r2SCAN run on tetragonal SrTiO3 in No. 140, Au_Ti defect, total magnetic moment 1 μB for q = -2 and 0 μB for q = -3 (remark: one charge is never the lowest (negative U); a lower electronic state was found; one vibration describes it poorly; depends on the cell's size; may include a distortion of the host itself; such barriers missed their lab check, and real ones can be far lower) finished: electron capture barrier E_b (classical, CCD, initial charge state q = -2) = 0.53 eV, activation barrier for capture of an electron at charge -2, Marcus model = 0.12 eV, classical activation energy for hole capture at charge -3, from the CC diagram = 0.07 eV, Marcus-theory energy barrier to hole capture, initial charge -3 = 0.02 eV
HSE06 run on A-type La2O3, Ni_La defect, total magnetic moment 3 μB for q = 0 and 2 μB for q = -1 (remark: the carrier changes its orbital on the way; the host also self-traps holes; from an extrapolated curve; such barriers missed their lab check, and real ones can be far lower) finished: classical activation energy for hole capture at charge -1, from the CC diagram = 0.03 eV
HISS run on wurtzite GaN in P63mc, F on N's site next to Mn on Ga's site, net spin 4 μB at charge 0 and 5 μB at charge -1 (remark: one charge is never the lowest (negative U); may be a broken-symmetry spin state; it has rearranged away from the named sites; such barriers missed their lab check, and real ones can be far lower) finished: electron capture barrier E_b (classical, CCD, initial charge state q = 0) = 0.08 eV, activation barrier for capture of an electron at charge 0, Marcus model = 0.08 eV, Marcus-theory energy barrier to hole capture, initial charge -1 = 0.93 eV
r2SCAN run on beta-SiC, vanadium at the Si position, total magnetic moment 0 μB for q = +1 and 1 μB for q = 0 (remark: such barriers missed their lab check, and real ones can be far lower) finished: electron capture barrier E_b (classical, CCD, initial charge state q = +1) = 0.09 eV, activation barrier for capture of an electron at charge +1, Marcus model = 0.09 eV, classical activation energy for hole capture at charge 0, from the CC diagram = 0.51 eV, Marcus-theory energy barrier to hole capture, initial charge 0 = 0.46 eV
HSE06 run on monoclinic HfO2 in P21/c, vacancy of O next to a vacancy of O, on the O site with 4 Hf neighbours at a mean 2.20 Å and the O site with 3 Hf neighbours at a mean 2.08 Å, net spin 1 μB at charge +1 and 0 μB at charge 0 (remark: such barriers missed their lab check, and real ones can be far lower) finished: electron capture barrier E_b (classical, CCD, initial charge state q = +1) = 0.25 eV, activation barrier for capture of an electron at charge +1, Marcus model = 0.20 eV
DD-r2SCAN run on theta-Al2O3, V_Al defect, aluminum site having 4 oxygen neighbours, mean distance 1.77 Å, excess of spin-up over spin-down worth 1 μB at charge -2 and 0 μB at charge -3 (remark: an unsure charge correction; from an extrapolated curve; such barriers missed their lab check, and real ones can be far lower) finished: classical activation energy for hole capture at charge -3, from the CC diagram = 0.81 eV
HISS run on ordered Hf0.5Zr0.5O2 in No. 7, Zn_Hf defect, total magnetic moment 0 μB for q = 0 and 1 μB for q = -1 (remark: a lower electronic state was found; one charge is never the lowest (negative U); one vibration describes it poorly; from an extrapolated curve; such barriers missed their lab check, and real ones can be far lower) finished: electron capture barrier E_b (classical, CCD, initial charge state q = 0) = 0.05 eV, activation barrier for capture of an electron at charge 0, Marcus model = 0.00 eV
DD-r2SCAN run on β-Ga2O3 in C2/m, Pb on Ga's site, on the Ga site with 6 O neighbours at a mean 2.00 Å, net spin 0 μB at charge +1 and 1 μB at charge 0 (remark: one charge is never the lowest (negative U); the host also self-traps holes; such barriers missed their lab check, and real ones can be far lower) finished: classical activation energy for hole capture at charge 0, from the CC diagram = 1.71 eV
HISS run on rhombohedral perovskite LaAlO3, Cu_Al defect, total magnetic moment 2 μB for q = 0 and 1 μB for q = -1 (remark: from an extrapolated curve; such barriers missed their lab check, and real ones can be far lower) finished: electron capture barrier E_b (classical, CCD, initial charge state q = 0) = 1.61 eV
HSE06 run on wurtzite AlN in P63mc, Pd on Al's site, net spin 2 μB at charge +1 and 3 μB at charge 0 (remark: such barriers missed their lab check, and real ones can be far lower) finished: classical activation energy for hole capture at charge 0, from the CC diagram = 0.13 eV, Marcus-theory energy barrier to hole capture, initial charge 0 = 0.09 eV
DD-r2SCAN run on MgO in Fm-3m, Na on Mg's site, net spin 1 μB at charge 0 and 0 μB at charge -1 (remark: from an extrapolated curve; such barriers missed their lab check, and real ones can be far lower) finished: classical activation energy for hole capture at charge -1, from the CC diagram = 0.00 eV, Marcus-theory energy barrier to hole capture, initial charge -1 = 0.00 eV
DD-r2SCAN run on diamond cubic Si in Fd-3m, Al on Si's site next to interstitial O, net spin 0 μB at charge +1 and 1 μB at charge 0 (remark: one charge is never the lowest (negative U); one vibration describes it poorly; from an extrapolated curve; such barriers missed their lab check, and real ones can be far lower) finished: electron capture barrier E_b (classical, CCD, initial charge state q = +1) = 0.00 eV, activation barrier for capture of an electron at charge +1, Marcus model = 0.01 eV, Marcus-theory energy barrier to hole capture, initial charge 0 = 0.13 eV
HSE06 run on rutile TiO2 in P42/mnm, Ni on Ti's site, net spin 0 μB at charge 0 and 1 μB at charge -1 (remark: the same atoms are lower as another defect; the spin is unsure; a lower electronic state was found; depends on the cell's size; from an extrapolated curve; such barriers missed their lab check, and real ones can be far lower) finished: electron capture barrier E_b (classical, CCD, initial charge state q = 0) = 1.08 eV
r2SCAN run on cubic In2O3, V_O–Hf_In complex, indium site having 6 oxygen neighbours, mean distance 2.19 Å, excess of spin-up over spin-down worth 1 μB at charge +2 and 0 μB at charge +1 (remark: the pair isn't bound at some charges; from an extrapolated curve; such barriers missed their lab check, and real ones can be far lower) finished: electron capture barrier E_b (classical, CCD, initial charge state q = +2) = 0.08 eV, activation barrier for capture of an electron at charge +2, Marcus model = 0.10 eV
HISS run on rutile SnO2 in P42/mnm, C on O's site, net spin 0 μB at charge +4 and 1 μB at charge +3, in a metastable form at charge +3 (remark: it has rearranged away from the named sites; one charge is never the lowest (negative U); the same atoms are lower as another defect; an unsure charge correction; such barriers missed their lab check, and real ones can be far lower) finished: classical activation energy for hole capture at charge +3, from the CC diagram = 0.84 eV
HSE06 run on alpha-quartz SiO2, H_i–V_Si complex, spin moment 1 μB at q = 0, 0 μB at q = -1, metastable structure at q = 0 and -1 (remark: such barriers missed their lab check, and real ones can be far lower) finished: electron capture barrier E_b (classical, CCD, initial charge state q = 0) = 2.18 eV, activation barrier for capture of an electron at charge 0, Marcus model = 1.84 eV, Marcus-theory energy barrier to hole capture, initial charge -1 = 0.30 eV